First-principles data

We ran PBE+D3(BJ) on MoReS3Se [P3m1, trigonal] (+2.4% biaxial strain in the (0001) plane) (remark: doubtful) and found that its DOS within ~0.4 eV of E_F is 0.478 states/eV per atom and its spin polarization around the Fermi energy is 15.51 %.

When Chevrel-phase BaMo6S8 (-1.5% biaxial strain in the (0001) plane) is calculated with TPSS, the DOS within ~0.4 eV of E_F is 0.487 states/eV per atom.

When Al3B3N4As2 [P3m1, trigonal] (on the lattice of Al3B3N4P2) is calculated with TPSS, the DOS within ~0.4 eV of E_F is 0.126 states/eV per atom.

When Hf3Al3C5 [P6_3/mmc, hexagonal] is calculated with MS2, the DOS within ~0.4 eV of E_F is 0.080 states/eV per atom.

We ran DFT-PBE on CuNi4GaSe8 [F-43m] (+1.5% biaxial strain in the (110) plane, other dimensions held) and found that its DOS within ~0.4 eV of E_F is 0.596 states/eV per atom.

When Ti3Nb2VN6 [Amm2, orthorhombic] (-1.5% biaxial strain in the (001) plane) is calculated with DFT-PBE, the DOS within ~0.4 eV of E_F is 0.462 states/eV per atom, the E_strain is 9.273 meV per atom and the average in-plane stress (tensile positive) is -10.13 GPa.

When ordered Ge0.75Si1.25C [Pm, monoclinic] (-0.8% biaxial strain in the (100) plane) is calculated with DFT-r2SCAN, the DOS within ~0.4 eV of E_F is 0.163 states/eV per atom and the average in-plane stress (tensile positive) is -1.796 GPa.

We ran revTPSS on VRu2IrO8 [Cmm2] and found that its DOS within ~0.4 eV of E_F is 0.479 states/eV per atom.